ωB97M-V//ωB97X-D3(BJ) run on gas-phase dissociation Al(OH)(Me-amd)2⁺ → Al(Me-amd)2 + OH⁺, Me-amd: N,N'-dimethylacetamidinato (remark: not checked against measurements) finished: energy of dissociation at 0 K = 11.72 eV
ωB97M-V//ωB97X-D3(BJ) run on the gas-phase dissociation SbCl2(NHtBu)⁺ → SbCl2⁺ + NHtBu (remark: not checked against measurements; the ion is at best metastable) finished: energy of dissociation at 0 K = 2.64 eV
ωB97M-V//ωB97X-D3(BJ) run on gas-phase dissociation CrO2Et2⁺ (rearranged) → Cr(O)Et2⁺ (rearranged) + O (remark: not checked against measurements; unsure, as CCSD(T) disagrees; the double hybrid and the other functionals disagree) finished: energy of dissociation at 0 K = 4.49 eV
ωB97M-V//ωB97X-D3(BJ) run on the gas-phase dissociation TiCl4(thf)⁺ → TiCl4⁺ + THF, thf: tetrahydrofuran (remark: not checked against measurements) finished: energy of dissociation at 0 K = 2.44 eV
ωB97M-V//ωB97X-D3(BJ) run on gas-phase dissociation CoCp(CO)(CNMe)⁻ → CoCp(CNMe)⁻ + CO, CNMe: methyl isocyanide (remark: not checked against measurements; the double hybrid and the other functionals disagree; spin-contaminated) finished: energy of dissociation at 0 K = 0.80 eV
ωB97M-V//ωB97X-D3(BJ) run on the gas-phase dissociation ScCp2Br⁻ → ScCp2⁻ + Br (remark: not checked against measurements; a ground state's spin is unsure) finished: energy of dissociation at 0 K = 5.22 eV
ωB97M-V//ωB97X-D3(BJ) run on gas-phase dissociation SePhCl⁺ → SePh⁺ + Cl (remark: not checked against measurements) finished: energy of dissociation at 0 K = 2.55 eV
ωB97M-V//ωB97X-D3(BJ) run on gas-phase dissociation Sc(OH)(OEt)2⁻ → Sc(OH)(OEt)⁻ + OEt (remark: not checked against measurements; a structure keeps a stray imaginary mode) finished: energy of dissociation at 0 K = 4.35 eV
ωB97M-V//ωB97X-D3(BJ) run on gas-phase dissociation Y(OH)(OEt)2⁻ → Y(OH)(OEt) + OEt⁻ (remark: not checked against measurements) finished: energy of dissociation at 0 K = 3.51 eV
ωB97M-V//ωB97X-D3(BJ) run on gas-phase dissociation Nb(iPr)Cl4⁺ → Nb(iPr)Cl3 + Cl⁺ (remark: not checked against measurements) finished: energy of dissociation at 0 K = 7.58 eV
ωB97M-V//ωB97X-D3(BJ) run on gas-phase dissociation Ti(SiMe3)(OMe)3⁻ → Ti(OMe)3⁻ + SiMe3 (remark: not checked against measurements) finished: energy of dissociation at 0 K = 2.66 eV
ωB97M-V//ωB97X-D3(BJ) run on gas-phase dissociation W(CO)5(PMe3)⁺ → W(CO)5 + PMe3⁺ (remark: not checked against measurements; far from the other functionals) finished: energy of dissociation at 0 K = 2.89 eV
ωB97M-V//ωB97X-D3(BJ) run on gas-phase dissociation ZrH(vinyl)3⁻ (rearranged) → Zr(vinyl)3 + H⁻ (remark: not checked against measurements) finished: energy of dissociation at 0 K = 2.67 eV
ωB97M-V//ωB97X-D3(BJ) run on formation of separated InBr₃⁻ and C₂H₄ from the weakly bound fragment complex InBr₃(C₂H₄)⁻ in the gas phase (remark: not checked against measurements) finished: energy of dissociation at 0 K = 0.13 eV
ωB97M-V//ωB97X-D3(BJ) run on gas-phase dissociation YPhCl2⁺ (rearranged) → YCl2 + Ph⁺ (remark: not checked against measurements) finished: energy of dissociation at 0 K = 3.82 eV
ωB97M-V//ωB97X-D3(BJ) run on the gas-phase dissociation MoCl5(hmds)⁺ (rearranged) → MoCl4(hmds)⁺ + Cl, hmds: bis(trimethylsilyl)amido (remark: not checked against measurements; the ion is at best metastable) finished: energy of dissociation at 0 K = 1.23 eV
ωB97M-V//ωB97X-D3(BJ) run on gas-phase dissociation WO2(NEt2)2⁻ → WO2(NEt2) + NEt2⁻ (remark: not checked against measurements) finished: energy of dissociation at 0 K = 3.79 eV
ωB97M-V//ωB97X-D3(BJ) run on gas-phase dissociation Ti(OMe)4(OMe2)⁻ → Ti(OMe)3(OMe2) + OCH3⁻ (remark: not checked against measurements) finished: energy of dissociation at 0 K = 2.80 eV
ωB97M-V//ωB97X-D3(BJ) run on gas-phase dissociation CrCp(CO)(NO)⁻ → CrCp(CO)⁻ + NO (remark: not checked against measurements; spin-contaminated; a structure keeps a stray imaginary mode) finished: energy of dissociation at 0 K = 2.49 eV
ωB97M-V//ωB97X-D3(BJ) run on gas-phase dissociation Ru(acac)2(cod)⁻ → Ru(acac)(cod) + acac⁻, acac: acetylacetonato, cod: 1,5-cyclooctadiene (remark: not checked against measurements) finished: energy of dissociation at 0 K = 1.06 eV
ωB97M-V//ωB97X-D3(BJ) run on gas-phase elimination of an atomic chlorine anion from PCl₂(NiPr₂)⁻ to leave PCl(NiPr₂) (remark: not checked against measurements) finished: energy of dissociation at 0 K = 0.77 eV
ωB97M-V//ωB97X-D3(BJ) run on gas-phase dissociation VCl3(OtBu)⁺ → VCl2(OtBu)⁺ + Cl (remark: not checked against measurements) finished: energy of dissociation at 0 K = 2.87 eV
ωB97M-V//ωB97X-D3(BJ) run on gas-phase dissociation NbCl5(NMe3)⁻ → NbCl5⁻ + NMe3 (remark: not checked against measurements) finished: energy of dissociation at 0 K = 0.71 eV
ωB97M-V//ωB97X-D3(BJ) run on the gas-phase dissociation AsMe2(NHtBu)⁺ → AsMe2⁺ + NHtBu (remark: not checked against measurements) finished: energy of dissociation at 0 K = 3.04 eV